Computed values

According to r2SCAN, a Ga atom (bonded to 4 O; 3.85 Å from the defect) at interstitial H (charge +1; as a hydroxyl; nearest metals Zn at 2.5 Å, Ga at 2.5 Å, Ga at 2.5 Å, Ga at 2.6 Å and Zn at 2.8 Å) in amorphous Ga-Zn-O with Ga:Zn = 1:1 (remark: not checked against measurements; a learned potential made the glass; includes a lasting rearrangement of the glass; without the cell's charged background, about 0.2 eV higher per unit of positive charge; with the core hole its sign may differ) has an initial-state gallium 1s core-electron binding energy minus its mean value in the film without defects of -0.02 eV and an initial-state Ga 1s core-level binding energy shift relative to the same atom in the defect-free structure of -0.01 eV. According to r2SCAN, a Ga atom (bonded to 4 O; 3.09 Å from the defect) at interstitial H (charge -1; as H on metal; nearest metals Zn at 1.6 Å, Ga at 1.7 Å, Ga at 3.1 Å, Zn at 3.2 Å and Zn at 3.4 Å) in amorphous Ga-Zn-O with Ga:Zn = 1:5 (remark: not checked against measurements; a learned potential made the glass; usually not the lowest form at this charge; without the cell's charged background, about 0.2 eV higher per unit of positive charge; with the core hole its sign may differ) has an initial-state gallium 1s core-electron binding energy minus its mean value in the film without defects of 0.03 eV and an initial-state Ga 1s core-level binding energy shift relative to the same atom in the defect-free structure of -0.18 eV. According to r2SCAN, a Ga atom (bonded to 5 O; 3.96 Å from the defect) at an O vacancy holding one H (charge -1; as H on metal; the missing O was bonded to 2 In, 1 Ga and 1 Zn; nearest metals In at 1.7 Å, Zn at 2.2 Å, Ga at 2.3 Å, In at 3.1 Å and Ga at 3.4 Å) in amorphous In-Ga-Zn oxide (In:Ga:Zn = 2:3:1) (remark: not checked against measurements; a learned potential made the glass; it may ionize in a larger cell; metals trap two of the electrons, and in HSE06 such forms are almost never as stable as charge +1; without the cell's charged background, about 0.2 eV higher per unit of positive charge; with the core hole its sign may differ) has an initial-state gallium 1s core-electron binding energy minus its mean value in the film without defects of -0.35 eV and an initial-state Ga 1s core-level binding energy shift relative to the same atom in the defect-free structure of 0.27 eV. According to r2SCAN, a Ga atom (bonded to 5 O; 3.86 Å from the defect) at an O vacancy holding two H (charge 0; as two H on metals; the missing O was bonded to 3 Ga; nearest metals Ga at 1.8 Å, Ga at 1.9 Å, Ga at 2.0 Å, Ga at 2.8 Å and Ga at 3.2 Å) in amorphous-phase Ga2O3 (remark: not checked against measurements; a learned potential made the glass; with the core hole its sign may differ) has an initial-state gallium 1s core-electron binding energy minus its mean value in the film without defects of 0.13 eV and an initial-state Ga 1s core-level binding energy shift relative to the same atom in the defect-free structure of 0.06 eV.